Computed values

Formula	Space group	Functional	Remark	Result	lab value
ZnMgRb2F6	P4/mmm	PET-MAD-S 1.6+D3(BJ) (machine-learned potential)	-	G_Hill 47.14 GPa; Hill Young's modulus E_H 118.2 GPa; elastic constant C11 138.5 GPa; elastic constant C12 50.29 GPa; elastic constant C13 51.09 GPa; elastic constant C33 138.9 GPa	-
CoW7	Cmmm	MACE-MPA-0 (machine-learned potential)	-	G_Hill 112.5 GPa; Hill Young's modulus E_H 300.7 GPa; ν_VRH 0.336; longitudinal wave velocity of the polycrystalline aggregate 5.035 km s⁻¹; v_t (polycrystal) 2.502 km s⁻¹; Debye temperature Θ_D from the average sound velocity 335.0 K	-
platinum disulfide (PtS2)	P-3m1	LDA	-	G_Hill 63.46 GPa; Hill Young's modulus E_H 153.4 GPa; elastic constant C11 265.9 GPa; elastic constant C12 80.29 GPa; elastic constant C13 47.58 GPa; elastic constant C33 73.51 GPa	-
Al3Sc2YN6	C2/m	PET-OMAD-S (machine-learned potential)	-	G_Hill 139.7 GPa; Hill Young's modulus E_H 338.8 GPa; ν_VRH 0.212; longitudinal wave velocity of the polycrystalline aggregate 9.152 km s⁻¹; v_t (polycrystal) 5.531 km s⁻¹; Debye temperature Θ_D from the average sound velocity 833.5 K	-
Sc3GaN4	C2/m	PBEsol	-	G_Hill 132.2 GPa; Hill Young's modulus E_H 328.2 GPa; ν_VRH 0.242; longitudinal wave velocity of the polycrystalline aggregate 8.803 km s⁻¹; v_t (polycrystal) 5.138 km s⁻¹	-
Zn3CdSe2Te2	P-4m2	Stillinger-Weber (force field)	-	G_Hill 25.41 GPa; Hill Young's modulus E_H 66.99 GPa; elastic constant C11 98.40 GPa; elastic constant C12 39.21 GPa; elastic constant C13 47.82 GPa; elastic constant C33 85.75 GPa	-
Ir3Ta3Ge2Si	P-6	MACE-MPA-0 (machine-learned potential)	-	G_Hill 71.02 GPa; Hill Young's modulus E_H 194.2 GPa; elastic constant C11 320.0 GPa; elastic constant C12 218.1 GPa; elastic constant C13 197.2 GPa; elastic constant C33 323.3 GPa	-
Fe2Pt3Co3	R3m	MACE-MPA-0 (machine-learned potential)	-	G_Hill 66.65 GPa; Hill Young's modulus E_H 179.2 GPa; elastic constant C11 344.0 GPa; elastic constant C12 159.0 GPa; elastic constant C13 115.9 GPa; elastic constant C33 279.4 GPa	-
Au3As	Pm-3m	PET-OMAD-S (machine-learned potential)	-	G_Hill 6.26 GPa; Hill Young's modulus E_H 18.50 GPa; elastic constant C11 133.3 GPa; elastic constant C12 126.8 GPa; elastic constant C44 9.65 GPa; ν_VRH 0.476	-
RbNi4In6	P-6m2	SevenNet-l3i5 (machine-learned potential)	-	G_Hill 17.14 GPa; Hill Young's modulus E_H 47.00 GPa; elastic constant C11 78.44 GPa; elastic constant C12 46.43 GPa; elastic constant C13 53.42 GPa; elastic constant C33 84.84 GPa	-
GaBAsSb	Pmm2	PET-OMat-S (machine-learned potential)	-	G_Hill 39.27 GPa; Hill Young's modulus E_H 99.85 GPa	-
zirconium germanate (ZrGeO4)	Cmmm	SevenNet-l3i5+D3(BJ) (machine-learned potential)	-	G_Hill 100.5 GPa; Hill Young's modulus E_H 260.5 GPa; ν_VRH 0.297; longitudinal wave velocity of the polycrystalline aggregate 7.915 km s⁻¹; v_t (polycrystal) 4.256 km s⁻¹; Debye temperature Θ_D from the average sound velocity 629.1 K	-
ordered Sc0.5In0.5N	P4/mmm	SevenNet-l3i5+D3(BJ) (machine-learned potential)	-	G_Hill 102.8 GPa; Hill Young's modulus E_H 261.1 GPa; elastic constant C11 341.7 GPa; elastic constant C12 123.0 GPa; elastic constant C13 116.1 GPa; elastic constant C33 308.1 GPa	-
Sn6Ge5Si	Cm	PET-OMat-S (machine-learned potential)	-	G_Hill 27.72 GPa; Hill Young's modulus E_H 68.89 GPa; ν_VRH 0.242; Vickers hardness predicted by an empirical model 4.186 GPa; longitudinal wave velocity of the polycrystalline aggregate 3.983 km s⁻¹; v_t (polycrystal) 2.322 km s⁻¹	-
ordered CdSe0.5Te0.5	R3m	PBEsol+D3(BJ)	-	G_Hill 10.91 GPa; Hill Young's modulus E_H 30.68 GPa; elastic constant C11 73.56 GPa; elastic constant C12 46.67 GPa; elastic constant C13 43.26 GPa	-
Zr5SrBa4O15	Cmmm	rigid-ion Morse (force field)	-	G_Hill 103.1 GPa; Hill Young's modulus E_H 259.9 GPa; ν_VRH 0.260; longitudinal wave velocity of the polycrystalline aggregate 7.266 km s⁻¹; v_t (polycrystal) 4.138 km s⁻¹; Debye temperature Θ_D from the average sound velocity 559.0 K	-
V4N	Pm-3m	PET-MAD-S 1.6 (machine-learned potential)	-	G_Hill 9.34 GPa; Hill Young's modulus E_H 27.61 GPa; elastic constant C11 240.5 GPa; elastic constant C12 193.0 GPa; elastic constant C44 4.41 GPa; ν_VRH 0.478	-
AlYScN3	P3m1	MACE-MPA-0+D3(BJ) (machine-learned potential)	-	G_Hill 121.7 GPa; Hill Young's modulus E_H 301.7 GPa; elastic constant C11 356.9 GPa; elastic constant C12 131.2 GPa; elastic constant C13 88.81 GPa; elastic constant C33 408.3 GPa	-
ordered Sn0.125Ge0.125Si0.75	R3m	LDA	-	G_Hill 53.39 GPa; Hill Young's modulus E_H 132.0 GPa; elastic constant C11 161.5 GPa; elastic constant C12 48.94 GPa; elastic constant C13 40.23 GPa	-
Cr2MoTiC2	P4mm	SevenNet-0 (machine-learned potential)	-	G_Hill 65.04 GPa; Hill Young's modulus E_H 182.0 GPa; elastic constant C11 398.2 GPa; elastic constant C12 311.9 GPa; elastic constant C13 218.5 GPa; elastic constant C33 417.8 GPa	-
cubic lead zirconate	Pm-3m	r2SCAN	-	G_Hill 85.66 GPa; Hill Young's modulus E_H 220.2 GPa; elastic constant C11 326.5 GPa; elastic constant C12 93.53 GPa; elastic constant C44 69.60 GPa	C11 180.3 GPa (cubic perovskite, single crystal, paraelectric phase, softened close to the antiferroelectric transition temperature, Brillouin light scattering), C44 62.6 GPa (cubic perovskite, single crystal, paraelectric phase, close to the antiferroelectric transition temperature, Brillouin light scattering)
Mg3GeO4	Cmmm	PBE+D3(BJ)	-	G_Hill 88.74 GPa; Hill Young's modulus E_H 219.8 GPa	-
ThRu2	Fd-3m	MACE-MPA-0 (machine-learned potential)	-	G_Hill 12.66 GPa; Hill Young's modulus E_H 37.10 GPa; elastic constant C11 193.6 GPa; elastic constant C12 168.3 GPa; elastic constant C44 12.67 GPa; ν_VRH 0.465	-
gray selenium	-	PBE	-	G_Hill 6.50 GPa; Hill Young's modulus E_H 15.91 GPa; elastic constant C11 7.72 GPa; elastic constant C12 2.53 GPa; elastic constant C13 9.39 GPa	shear modulus 6.6 GPa (trigonal gray, polycrystal), Young's modulus 23.4 GPa (hexagonal, isotropic average from single-crystal elastic constants, ultrasonics), C11 18.7 GPa (hexagonal, single crystal, 300 K), C12 7.1 GPa (hexagonal, single crystal, 300 K), C13 26.2 GPa (hexagonal, single crystal, 300 K)
Al2PAs	Cm	GFN1-xTB (tight binding)	-	G_Hill 33.17 GPa; Hill Young's modulus E_H 85.74 GPa; ν_VRH 0.293; Vickers hardness predicted by an empirical model 5.008 GPa; longitudinal wave velocity of the polycrystalline aggregate 6.050 km s⁻¹; v_t (polycrystal) 3.276 km s⁻¹	-
Pd2Pt4Ge3	Amm2	PET-OMat-S (machine-learned potential)	-	G_Hill 29.79 GPa; Hill Young's modulus E_H 84.40 GPa	-
MgCd2HgTe4	Pm	SevenNet-0+D3(BJ) (machine-learned potential)	-	G_Hill 8.28 GPa; Hill Young's modulus E_H 23.16 GPa; ν_VRH 0.400; longitudinal wave velocity of the polycrystalline aggregate 2.924 km s⁻¹; v_t (polycrystal) 1.196 km s⁻¹; Debye temperature Θ_D from the average sound velocity 123.9 K	-
Zr4CaO8	R-3m	SevenNet-0 (machine-learned potential)	-	G_Hill 28.30 GPa; Hill Young's modulus E_H 73.73 GPa; elastic constant C11 153.7 GPa; elastic constant C12 60.92 GPa; elastic constant C13 32.09 GPa; elastic constant C33 65.60 GPa	-
Zr5HfN6	P-6m2	PET-OMat-S (machine-learned potential)	-	G_Hill 138.4 GPa; Hill Young's modulus E_H 346.5 GPa; elastic constant C11 442.3 GPa; elastic constant C12 138.7 GPa; elastic constant C13 115.8 GPa; elastic constant C33 471.6 GPa	-
Te2PbO6	P2_1/c	MACE-MPA-0 (machine-learned potential)	doubtful: it relaxed to a cell whose proportions differ from the given one's by over 8%	G_Hill 19.23 GPa; Hill Young's modulus E_H 47.36 GPa; ν_VRH 0.232; longitudinal wave velocity of the polycrystalline aggregate 3.086 km s⁻¹; v_t (polycrystal) 1.823 km s⁻¹; Debye temperature Θ_D from the average sound velocity 230.3 K	-
Cd2BaP2	P-3m1	r2SCAN	-	G_Hill 34.88 GPa; Hill Young's modulus E_H 86.82 GPa; elastic constant C11 109.0 GPa; elastic constant C12 31.61 GPa; elastic constant C13 31.98 GPa	-
Zn6S3SeTe2	P3m1	Stillinger-Weber (force field)	-	G_Hill 35.44 GPa; Hill Young's modulus E_H 95.07 GPa; elastic constant C11 175.9 GPa; elastic constant C12 89.10 GPa; elastic constant C13 66.23 GPa; elastic constant C33 125.4 GPa	-